At the r²SCAN level, an N vacancy near the interface of SiO2 on GaN(1-100) (0.5 Å into the GaN from interface 1, at a site bonded to 3 Ga + 1 Si) (remark: one site in one model; shallow levels aren't counted; the defect moves or rebonds away from this site; includes a wider rearrangement of the stack; the carrier is trapped on other atoms nearby) shows a stable charge state q at E_F = E_V (GaN) of 3 e and a stable charge state at the CBM of GaN of 0.00 e.
According to a mean-field microkinetic model on rev-vdW-DF2 (worse than guessing on published processes), thermal ALD of CuAl on Al/Cu-terminated η2-CuAl(001) (axes b < c < a) from [CuCl]3, then AlCl3, then H2 (doses: 10 Pa for 2 s then 100 Pa for 10 s then 100 Pa for 10 s, with 5 s purges) (remark: this model missed its lab check; growth may be false or begin too cold, as the functionals may put it too far downhill; growth from the precursor alone may be false; saturation is unsure, as dense layers rebuild the surface; no growth of CuAl) has a net Al deposition per ALD cycle at 100 °C of 0.00 atoms/nm² and a net Cu deposition per ALD cycle at 100 °C of 0.00 atoms/nm².
At the RPBE on rescaled r²SCAN geometries level, Br bound to the Ni vacancy in dinickel silicide (space group Pnma) (the lowest of the inequivalent Ni sites) (remark: not checked against measurements; the whole cell distorts with the interstitial, so it may depend much on the cell's size; the small cell strains the interstitial, raising its energy; includes the vacancy's move to another kind of site) shows a log10 of the vacancy concentration per host atom required to trap 50% of the Br at 100 °C of -34.7, a log10 of the vacancy concentration per host atom required to trap 50% of the Br at 400 °C of -19.2 and a log10 of the vacancy concentration per host atom required to trap 50% of the Br at 800 °C of -12.0.
At the PBEsol on r²SCAN geometries level, palladium interstitial in amorphous Ir₄₅Ta₅₅ (relaxed from the largest voids, mean over sites) (remark: not checked against measurements; a learned potential made the glass) shows an E_sol (ref. bulk Pd) of -0.17 eV and an E_sol at the TS of the minimum-barrier hop (vs. bulk Pd) of 1.40 eV.
According to r²SCAN with a full core hole, an O atom (neighbours Ga at 1.82 Å (which has 4 O), Ga at 1.86 Å (4 O), In at 2.15 Å (6 O)) in amorphous indium gallium oxide with an atomic In:Ga ratio of 1:1 (defect-free, quenched sample 5, 1 eV broadening, energy scale calibrated to ZnO's measured peak) (remark: not checked against measurements; a learned potential made the glass) has an O K-edge σ_abs at peak 1 of 3 of 0.87 Mb, an O K-edge XANES peak height (absolute cross section, 2nd of 3 peaks) of 1.00 Mb and an oxygen K-edge X-ray absorption cross section at peak 3 of 3 of 0.76 Mb.
According to optB88-vdW//rev-vdW-DF2, the AlH₃(N(CH₃)₃) surface species on Pt(111) (remark: the same calculation in rev-vdW-DF2 missed its lab check on binding energies) has a ΔG_ads (harmonic approximation, 200 °C, 10 Pa) of 0.51 eV, a ΔG_ads (harmonic approximation, 300 °C, 10 Pa) of 0.74 eV and a ΔG_ads (harmonic approximation, 400 °C, 10 Pa) of 0.97 eV.
According to r²SCAN, an O atom (bonded to 2 Ga and 1 Zn; 2.92 Å from the defect) at an O vacancy with one H 2.5 Å away (charge -1; as H on metal; the missing O was bonded to 1 Ga and 2 Zn; the metals nearest to the vacant site are Ga at 1.6 Å, Zn at 1.7 Å, Zn at 2.2 Å, Ga at 2.9 Å and Ga at 3.3 Å) in amorphous gallium zinc oxide with an atomic Ga:Zn ratio of 1:1 (remark: such values missed their lab check; a learned potential made the glass; metals trap two of the electrons; the sign means little, as η is near 1) has a C_Q(¹⁷O) of 4.30 MHz and an asymmetry parameter of the nuclear quadrupole interaction of 0.90.
According to HSE06 on r²SCAN geometries, an In atom (bonded to 6 O; 3.97 Å from the defect) at an O vacancy (charge +2; the missing O was bonded to 4 In; nearest metals In at 2.2 Å, In at 2.4 Å, In at 2.5 Å, In at 2.8 Å and Zn at 3.3 Å) in amorphous In-Ga-Zn oxide (In:Ga:Zn = 3:1:1) (remark: such values missed their lab check, which had only other elements; a learned potential made the glass; includes a lasting rearrangement of the glass) has a QCC C_Q for In-115 of 103 MHz.
According to harmonic transition-state theory on RPBE//rev-vdW-DF2, the reaction Mo(N(CH3)2)4* → Mo(N(CH3)2)3* + N(CH3)2* on Si-terminated tetragonal MoSi2(112) precovered with 4.8 CH3 per nm² (1.65 nm² cell) (remark: the surface itself rearranges; the layer rearranges into a higher form than its reference, and a lower one may exist; DFT didn't follow the whole path; may be too fast, as any rise to the separated fragments isn't counted) has a common logarithm of the reaction probability per surface collision from the gas phase at 300 °C, layer blocking not included of -58.9.
According to HSE06-D3(BJ)//r²SCAN+rVV10, the etch step (*Si)3Si• + IF5(g) → (*Si)3SiF + IF4(g) (the dangling bond taking F from IF5) on slab of Si(111) whose top-layer atoms are each capped with one H (1.15 nm² cell) (remark: not checked against measurements; a state is metallic, and so sensitive to the k-mesh; its electronic state is in doubt) has a relative energy of the adsorbed product state (separated reactants = 0) of -2.14 eV and an energy required to desorb the volatile reaction product of 0.41 eV.
At the DD-r²SCAN level, Zr on Ga's site next to interstitial O in β-Ga2O3 (space group C2/m) (in its lowest form at each charge) (remark: the pair may not be bound; not checked against measurements) shows a (+/2+) level relative to the valence band maximum of 1.51 eV, a pressure derivative of the (+2/+1) level position above the valence-band maximum of -5 meV/GPa and a pressure coefficient of the (+2/+1) transition level relative to the conduction band, as depth below the CBM of 50 meV/GPa.
At the RPBE//rev-vdW-DF2 level, Cl adsorbed on the Co/Si-terminated CoSi(100) surface with 13.7 preadsorbed Si atoms per nm² (1.17 nm² cell) (remark: the same calculation in rev-vdW-DF2 missed its lab check on clean surfaces) shows an E_ads (negative if bound) of -3.45 eV and a ΔE_ads relative to the clean surface (positive = weaker adsorption) of -0.44 eV.
According to HSE, Ti_Al-Ga_Al in wurtzite aluminum nitride (charge 0, spin 1/2, about C1 symmetry, nucleus: N with 2 Al at 1.87 Å, 1 Ga at 1.93 Å and 1 Ti at 2.05 Å, 2.05 Å from the atom with the most spin) has a nitrogen-14 hyperfine interaction tensor eigenvalue closest to zero of -1.45 MHz, a ¹⁴N A-tensor eigenvalue of intermediate magnitude of -4.10 MHz, a principal ¹⁴N hyperfine coupling constant of largest magnitude of -4.56 MHz and a core contribution to A_iso(¹⁴N) of -0.04 MHz.
At the HSE level, an O vacancy with added S near the interface of orthorhombic Hf0.5Zr0.5O2(100) on amorphous SiO2 (0.7 Å into the orthorhombic Hf0.5Zr0.5O2 from interface 1) (remark: one site in one model) shows a total spin magnetization in charge state +2 of 0.00 μB, a nearest-neighbor distance of the S atom, to O, charge state +2 of 1.668 Å and a Q(S) from IAO analysis, charge state +2 of 0.14 e.
At the RPBE//rev-vdW-DF2 level, the splitting of SiH₃N(CH₃)₂* into N(CH₃)₂* and SiH₃* on the scandium/silicon-terminated (010) face of ScSi (c the shortest axis, b the longest) (remark: the saddle has no imaginary mode on a rigid slab) shows a forward barrier E_a,fwd, referenced to the adsorbed reactant of 0.08 eV and a transition-state energy relative to the gas-phase reactant of -0.53 eV.
According to ωB97M-V/SMD//B3LYP-D4, the aqueous cleavage of the Si-H bond of Si-H at a corner of a ten-atom cage cut from silicon and capped with H, as on a (111) face (a cluster model of silicon) by acid hydrolysis with H3O⁺ (3 further explicit waters, etchant at 1 mol/L, direct path with no adduct) (remark: this method missed its lab check; the change with temperature is unreliable; probably too high, as the hydronium must stay beside the bond) has an activation free energy at 80 °C (largest rise from the reactants or any earlier minimum) of 200.0 kJ mol⁻¹, a log10 of the Eyring rate constant per bond (s⁻¹) at 80 °C and 1 M etchant of -16.7, an activation free energy at 160 °C (largest rise from the reactants or any earlier minimum) of 216.1 kJ mol⁻¹ and a log10 of the Eyring rate constant per bond (s⁻¹) at 160 °C and 1 M etchant of -13.1.